Calculated properties

a monoclinic Fe2Ni5(100) slab (C2/m) (10.0 Å thin film) was studied in DFT (PBEsol), where its average nearest-neighbor distance equals 2.407 angstrom, its distance between the top and bottom atomic planes of the slab equals 9.032 angstrom and its shortest interatomic distance equals 2.359 angstrom.